Simulation summary

Compound & System & Theory & Remark & E_th (thermochemical, 0 K) [eV] \\
\hline
electron-impact ion-pair formation from gas-phase Ta(SH)5 yielding Ta(SH)4⁺ and SH⁻ & - & CCSD(T)//ωB97X-D3(BJ) & not checked against measurements & 7.15 \\
electron-impact fragmentation of Co(CF3)(CO)3 gas into the anion Co(CF3)(CO)2⁻ and the cation CO⁺ & - & PBE0-D3(BJ)//ωB97X-D3(BJ) & not checked against measurements; the double hybrid and the other functionals disagree; a ground state's spin is unsure & 13.10 \\
gas-phase dissociative electron attachment e⁻ + NbF4(NEtMe) → NbF3(NEtMe)⁻ + F & - & PBE0-D3(BJ)//ωB97X-D3(BJ) & not checked against measurements & 4.56 \\
gas-phase dissociative ionization e⁻ + SeH(NMe2) → SeH + NMe2⁺ (rearranged) + 2 e⁻ & - & ωB97M-V//ωB97X-D3(BJ) & not checked against measurements & 7.73 \\
gas-phase dissociative ionization e⁻ + Pd(OH)(dmap) → Pd(dmap)⁺ + OH + 2 e⁻ & dmap: 1-dimethylamino-2-propoxo & r2SCAN-D4//ωB97X-D3(BJ) & not checked against measurements & 9.64 \\
gas-phase Mo(CO)⁺ production via e⁻ + Mo(C6H6)(CO) → Mo(CO)⁺ + C6H6 + 2e⁻ & - & CCSD(T)//ωB97X-D3(BJ) & not checked against measurements; a large triples correction & 9.31 \\
gas-phase dissociative electron attachment e⁻ + Ni(allyl)(hfac) → Ni(hfac)⁻ + allyl & hfac: hexafluoroacetylacetonato & ωB97M-V//ωB97X-D3(BJ) & not checked against measurements; the double hybrid and the other functionals disagree; a ground state's spin is unsure & 0.99 \\
gas-phase dissociative ionization Co(CO)2(NO)(py) + e⁻ → Co(CO)2(NO) + C5H5N⁺ + 2 e⁻ & py: pyridine & r2SCAN-D4//ωB97X-D3(BJ) & not checked against measurements & 10.12 \\
dissociative ionization channel e⁻ + [AlI3]2(g) → AlI3⁺(g) + AlI3(g) + 2 e⁻ & - & CCSD(T)//ωB97X-D3(BJ) & not checked against measurements & 10.37 \\
the gas-phase ion-pair formation e⁻ + HfF(NMe2)2 → HfF(NMe2)⁻ + NMe2⁺ (rearranged) + e⁻ & - & PBE0-D3(BJ)//ωB97X-D3(BJ) & not checked against measurements & 9.31 \\
gas-phase ion-pair formation e⁻ + SbH2(OtBu) → SbH(OtBu)⁺ + H⁻ + e⁻ & - & r2SCAN-D4//ωB97X-D3(BJ) & not checked against measurements & 9.38 \\
gas-phase dissociative ionization e⁻ + TiCl3(dmp) → TiCl2(dmp)⁺ + Cl + 2 e⁻ & dmp: 3-dimethylaminopropyl & ωB97M-V//ωB97X-D3(BJ) & not checked against measurements & 10.13 \\
Fe(OAc)2 + rearranged OAc⁺ + 2e⁻ channel in the electron ionization of gas-phase Fe(OAc)3 & - & r2SCAN-D4//ωB97X-D3(BJ) & not checked against measurements & 11.18 \\
the gas-phase dissociative electron attachment e⁻ + NbHEt4 → NbEt4 + H⁻ & - & B2GP-PLYP-D3(BJ)//ωB97X-D3(BJ) & not checked against measurements & 1.84 \\
gas-phase ion-pair formation e⁻ + TeMe(OSiMe3) → Te(OSiMe3)⁻ + CH3⁺ + e⁻ & - & r2SCAN-D4//ωB97X-D3(BJ) & not checked against measurements & 10.26 \\
gas-phase dissociative electron attachment e⁻ + La(NH2)(OiPr)2 → La(OiPr)2⁻ + NH2 & - & B2GP-PLYP-D3(BJ)//ωB97X-D3(BJ) & not checked against measurements & 3.13 \\
the gas-phase dissociative electron attachment e⁻ + SiMe3(CH2tBu) → SiMe2(CH2tBu)⁻ + CH3 & - & CCSD(T)//ωB97X-D3(BJ) & not checked against measurements & 2.82 \\
gas-phase ion-pair formation e⁻ + ZnMe(OAc) → Zn(OAc)⁺ + CH3⁻ + e⁻ & - & CCSD(T)//ωB97X-D3(BJ) & not checked against measurements & 11.08 \\
gas-phase dissociative ionization e⁻ + Nb(O)HEt2 → NbHEt2⁺ + O + 2 e⁻ & - & ωB97M-V//ωB97X-D3(BJ) & not checked against measurements; unsure, as CCSD(T) disagrees & 13.90 \\
gas-phase ion-pair formation e⁻ + Hf(OMe)4(thf) → Hf(OMe)4⁻ + THF⁺ + e⁻ & thf: tetrahydrofuran & ωB97M-V//ωB97X-D3(BJ) & not checked against measurements & 10.59 \\
the gas-phase dissociative ionization e⁻ + Ti(vinyl)(NMe2)3 → Ti(vinyl)(NMe2)2⁺ + NMe2 + 2 e⁻ & - & PBE0-D3(BJ)//ωB97X-D3(BJ) & not checked against measurements & 9.04 \\
gas-phase ion-pair formation e⁻ + SiCl2(SMe) → SiCl2⁻ + SMe⁺ (rearranged) + e⁻ & - & ωB97M-V//ωB97X-D3(BJ) & not checked against measurements & 8.54 \\
the gas-phase dissociative ionization e⁻ + Ti(NMe2)2 → Ti(NMe2)⁺ + NMe2 + 2 e⁻ & - & CCSD(T)//ωB97X-D3(BJ) & not checked against measurements & 9.72 \\
gas-phase ion-pair formation e⁻ + BCl2(Me-amd) → BCl(Me-amd)⁺ + Cl⁻ + e⁻ & Me-amd: N,N'-dimethylacetamidinato & CCSD(T)//ωB97X-D3(BJ) & not checked against measurements & 6.38 \\